Computed values

| compound | case | theory | remark | result |
|---|---|---|---|---|
| Si(100)-(2×1), with one H on each dimer atom | band of the bend of SiH bonded to three Si (4 modes per cell) at the reacting site after the step Si-H* + RuCp2 → Si-Ru(C5H5)* + CpH, 1.2 nm² cell | DFT-PBEsol | not checked against measurements; the product may have lower forms; rough, from few k-points | IR band intensity per simulation cell (sum over both field directions parallel to the surface) 1100 km/mol |
| amorphous HfO2 with 6.7 OH/nm² | band of the O-H stretch of OH bonded to two Hf (the 3rd highest in wavenumber of 3 such; one mode per cell), 1.2 nm² cell | rev-vdW-DF2 | not checked against measurements; one small patch, and a learned potential made the glass | I_IR per cell (E ⊥ surface) 4.3 km/mol |
| α-cristobalite SiO2(101) slab bearing 4.9 NH2 per square nanometer of surface | band of the rock of CH3 bonded to Si (the 2nd highest in wavenumber of 3 such; 2 modes per cell) at the reacting site after the step N-H* + SiMe3(NMe2) → N-SiMe3* + HNMe2, 1.6 nm² cell | r2SCAN+rVV10 | not checked against measurements; one of several forms of this termination; the product may have lower forms | I_IR per cell (E ⊥ surface) 3.4 km/mol |
| hydroxylated α-Al2O3(0001) with a bridging OH density of 15.3 nm⁻² | band of the O-H stretch of hydrogen-bonded OH bonded to two Al and Hf (the higher in wavenumber of 2 such; one mode per cell) at the reacting site after the step O-HfCl3* + H2O → O-HfCl2(OH)* + HCl (earlier: HfCl4 binds at O-H and loses Cl as HCl), 1.4 nm² cell | DFT-PBEsol | not checked against measurements; the product may have lower forms; rough, from few k-points | IR band intensity per simulation cell (sum over both field directions parallel to the surface) 910 km/mol |
| β-Si3N4(0001) with 6.0 NH2/nm² and 6.0 NH/nm² | band of the umbrella of SiH3 bonded to N (mixed with the antisymmetric deformation of SiH3 bonded to N; one mode per cell) at the reacting site after the step N-H* + SiH3(NiPr2) → N-SiH3* + HNiPr2, 1.5 nm² cell | DFT-PBEsol | not checked against measurements; the product may have lower forms | I_IR per cell (E ⊥ surface) 1.2 km/mol |
| AlN(10-10) with all Al on-top sites singly occupied by NH2 and all N on-top sites by H | band of the bend of NH bonded to three Al (the lower in wavenumber of 2 such; one mode per cell) at the reacting site after the step N-H* + MoO2Cl2 → N-MoO2Cl* + HCl, 0.9 nm² cell | DFT-PBEsol | not checked against measurements; the product may have lower forms; rough, from few k-points | IR band intensity per simulation cell (sum over both field directions parallel to the surface) 170 km/mol |
| hydroxylated bixbyite-type In2O3(111) (3.4 bridging OH nm⁻²) | band of the symmetric Hf-Cl stretch of Cl bonded to Hf (one mode per cell) at the reacting site after the step O-H* + HfCl4 → O-HfCl3* + HCl, 1.8 nm² cell | DFT-PBEsol | not checked against measurements; the product may have lower forms; less sure, as it couples to atoms that were held | I_IR per cell (E ⊥ surface) 8.6 km/mol |
| clean Si0.5Ge0.5(001)-2×1 | band of the Si-H stretch of SiH bonded to Ge and two Si (one mode per cell) at the reacting site after the step AsH3(g) → AsH2* + H* (at the two atoms of one dimer (bare Si and bare Si)), 2.5 nm² cell | DFT-PBEsol | not checked against measurements; the product may have lower forms; rough, from few k-points | IR band intensity per simulation cell (sum over both field directions parallel to the surface) 13 km/mol |